| compound | symmetry | system | method | remark | net spin on the atom (in its Voronoi cell) [electrons] |
|---|---|---|---|---|---|
| 4H-carborundum | No. 186 | (V_Si + S_C) complex, 4H polytype, charge +1, spin 3/2, on the hexagonal site of Si and the quasi-cubic site of C, about Cs symmetry, nucleus: Si with 4 C at 1.84 to 1.89 Å, 1.84 Å from the atom with the most spin, mean of 4 alike | r2SCAN on HSE06 geometries | a state with opposed spins is lower; the ground state is unsure | 0.006 |
| HfO2 | Pca21 | F on O's site next to Mg on Hf's site, charge 0, spin 1/2, on the O site with 3 Hf at a mean 2.10 Å, about C1 symmetry, nucleus: F with 2 Hf at 2.10 to 2.22 Å and 1 Mg at 2.33 Å, part of the defect, 3.06 Å from the atom with the most spin | PBEsol on HSE06 geometries | this charge is never the stable one; the electron may be partly the host's own | 0.001 |